Calculated properties

| Formula | System | Method | Remark | Result |
|---|---|---|---|---|
| Si(100)-2×1 surface saturated with H–Si–Si–OH dimers, all oriented the same way within a row | C atom (in C2H4O; bonded to 3 H and C) of reacted MeCHO (inserted into a surface Si-Si bond), surface coverage 0.85 nm⁻² | r²SCAN ΔSCF on r²SCAN+rVV10 geometries | not checked against measurements; other products may be lower | core-level C 1s binding-energy shift (relative to C bonded to 3 H and C in gaseous MeCHO) -2.12 eV; initial-state part of the C 1s shift (relative to C bonded to 3 H and C in gaseous MeCHO) -0.30 eV; final-state (screening) part of the C 1s shift (relative to C bonded to 3 H and C in gaseous MeCHO) -1.82 eV |
| bare W(110) | C atom (in C10H9ClHf; bonded to H, 2 C and Hf, and to W of the surface; one of 2 alike) of reacted HfCp2Cl2 (split into C10H9ClHf (on W), H (on W) and Cl (on W)), coverage 0.88 per nm² | r²SCAN ΔSCF on r²SCAN+rVV10 geometries | not checked against measurements; other products may be lower | core-level C 1s binding-energy shift (relative to C bonded to H, 2 C and Hf in gaseous HfCp2Cl2, after adding the adsorbate-free surface's work function) -0.86 eV; initial-state part of the C 1s shift (relative to C bonded to H, 2 C and Hf in gaseous HfCp2Cl2, after adding the adsorbate-free surface's work function) 1.56 eV; final-state (screening) part of the C 1s shift (relative to C bonded to H, 2 C and Hf in gaseous HfCp2Cl2, after adding the adsorbate-free surface's work function) -2.42 eV |
| clean RuAl(110) | C atom (bonded to H and 2 C, and to Ru of the surface) of intact adsorbed hexafluoroacetylacetone (enol), surface coverage 1.00 nm⁻² | PBEsol ΔSCF on r²SCAN+rVV10 geometries | not checked against measurements | core-level C 1s binding-energy shift (relative to C bonded to H and 2 C in gaseous Hhfac, after adding the adsorbate-free surface's work function) -2.64 eV |
| amorphous InGaZnO₄ surface with OH at an areal density of 6.9 nm⁻² | C atom (in C2H6Si; bonded to 3 H and Si; C-Si 1.86 Å) of the adsorbed product of the step O-H* + O-SiMe2(NMe2)* → (O)2SiMe2* + HNMe2 (earlier: SiMe2(NMe2)2 binds at O-H and loses NMe2 as HNMe2), surface coverage 0.86 nm⁻² | HSE06 ΔSCF on r²SCAN+rVV10 geometries | not checked against measurements; one small patch, and a learned potential made the glass; the surface is metastable, as it has a lower form; the product may have lower forms | change in C 1s binding energy from that of C bonded to one Si and 3 H in bis(dimethylamino)dimethylsilane vapour -0.76 eV |
| pristine Ru(0001) | C atom (bonded to O, and to Ru of the surface) of intact adsorbed CO, surface coverage 0.99 nm⁻² | r²SCAN ΔSCF on r²SCAN+rVV10 geometries | not checked against measurements | BE(C 1s) + Φ(adsorbate-free surface) − BE(C 1s, C bonded to O in CO gas) -5.71 eV; ΔBE_initial(C 1s) vs. C bonded to O in CO(g), with Φ of the adsorbate-free surface added 0.26 eV; screening term in ΔE_B(C 1s) relative to O-bound C in CO(g), with the adsorbate-free work function φ added to the Fermi-referenced E_B -5.97 eV |
| clean Si-Co-Si trilayer-terminated CoSi₂(111) | C atom (bonded to H, 2 C and Zr; one of 5 alike) of intact adsorbed ZrCp(NMe2)3, surface coverage 0.91 nm⁻² | RPBE ΔSCF on r²SCAN+rVV10 geometries | not checked against measurements; the hole is probably overscreened in this small cell; a charge-transfer final state, so the main line may lie higher | core-level C 1s binding-energy shift (relative to C bonded to H, 2 C and Zr in gaseous ZrCp(NMe2)3, after adding the adsorbate-free surface's work function) 0.34 eV |
| pristine Mo(110) | C atom (bonded to H and 2 C, and to Mo of the surface) of intact adsorbed CoCp2, surface coverage 0.89 nm⁻² | r²SCAN ΔSCF on r²SCAN+rVV10 geometries | not checked against measurements; partly dissociated, with a bond stretched by over 18% | carbon 1s core-electron binding energy shift (ΔCEBE) from C bonded to 4 H in gaseous CH₄, after addition of the work function of the surface without adsorbate -2.49 eV; carbon 1s chemical shift (initial-state part, relative to carbon bonded to 4 H in CH₄ vapour, after adding the work function of the surface without adsorbates) 1.80 eV; C 1s binding-energy shift due to final-state effects, relative to carbon bonded to 4 hydrogen atoms in gaseous CH₄, after adding the work function of the surface without adsorbates -4.29 eV |
| amorphous SiO₂ surface with OH at an areal density of 4.1 nm⁻² | C atom (bonded to 3 H and O; one of 4 alike) of intact adsorbed Ti(OMe)4, surface coverage 0.69 nm⁻² | r²SCAN ΔSCF on r²SCAN+rVV10 geometries | not checked against measurements; one small patch, and a learned potential made the glass; the surface is metastable, as it has a lower form | core-level C 1s binding-energy shift (relative to C bonded to 3 H and O in gaseous Ti(OMe)4) 0.16 eV; initial-state part of the C 1s shift (relative to C bonded to 3 H and O in gaseous Ti(OMe)4) 0.78 eV; final-state (screening) part of the C 1s shift (relative to C bonded to 3 H and O in gaseous Ti(OMe)4) -0.62 eV |